r2SCAN+rVV10 with HSE06 band edges predicts that the Cu(100)/PtS2(0001) contact (remark: this method failed a lab check: a barrier's change between two metals on one substrate) has an electron barrier height of 0.502 eV and a hole barrier height of 0.697 eV.
r2SCAN+rVV10 with HSE06 band edges gives the Au(100)/CsAu(110) contact, coincidence cell 2 (remark: this method failed a lab check: a barrier's change between two metals on one substrate) an electron barrier height of 0.0584 eV and a hole barrier height of 1.01 eV.
r2SCAN+rVV10 gives a Co2MnSn(111)/GaS(0001) junction a closest atomic contact across the interface of 2.21 Å and a potential step due to the interface dipole of -0.108 eV.
r2SCAN+rVV10 with HSE06 band edges predicts that the ZnSe(110)/BaCu4S3(011) heterojunction has a band offset VBM(ZnSe) − VBM(BaCu4S3) of -1.09 eV and a band offset CBM(ZnSe) − CBM(BaCu4S3) of 0.384 eV.
r2SCAN+rVV10 with HSE06 band edges gives the HfB2(11-20)/ferroelectric orthorhombic HfO2(100) contact (remark: this method failed a lab check: a barrier's change between two metals on one substrate) an electron barrier height of 2.15 eV and a hole barrier height of 3.89 eV.
r2SCAN with HSE06 band edges predicts that CoRh on amorphous Al2O3 (remark: a learned potential made the glass; doubtful) has a hole barrier height of 3.54 eV.
r2SCAN predicts that Rh2CdSi (space group P4/mmm, tetragonal) has a shear modulus G of 76 GPa and an E-modulus of 200 GPa.
r2SCAN+rVV10 predicts that a cubic C(100)/Cu2ZnGeS4(001) junction has a closest atomic contact across the interface of 1.92 Å.
r2SCAN+rVV10 predicts that a V(110)/Nb5Se4(110) junction has a work of separation W_sep of 2.74 J/m², a closest atomic contact across the interface of 2.52 Å and a ΔΦ (V relative to Nb5Se4) of 1.36 eV.
r2SCAN+rVV10 predicts that Pm-3m SrMg(100) on P-62m TaN(11-20) has a closest atomic contact across the interface of 2.04 Å.
r2SCAN+rVV10 gives an Ir4Si5(001)/WC(10-11) junction a work of separation W_sep of 3.95 J/m², a closest atomic contact across the interface of 1.88 Å and a ΔΦ (Ir4Si5 relative to WC) of 0.0656 eV.
r2SCAN+rVV10 gives a (1 0 1) slab of chalcopyrite ZnSiAs2 (space group I-42d, tetragonal) a surface energy of 1.0 J/m².
r2SCAN gives V in contact with CdTe(001) an interfacial energy γ of 0.727 J/m².
r2SCAN+rVV10 gives a Hf(0001)/BiInO3(100) junction (remark: this method failed a lab check: work of separation) a work of separation W_sep of 4.62 J/m².
r2SCAN+rVV10 with HSE06 band edges gives the Li2Te(111)/AlP(110) heterojunction a band offset VBM(Li2Te) − VBM(AlP) of 0.0889 eV and a band offset CBM(Li2Te) − CBM(AlP) of 0.743 eV.
r2SCAN+rVV10 gives a MoP(0001)/CaNb2O6(100) junction a closest atomic contact across the interface of 1.92 Å and a potential step due to the interface dipole of 3.82 eV.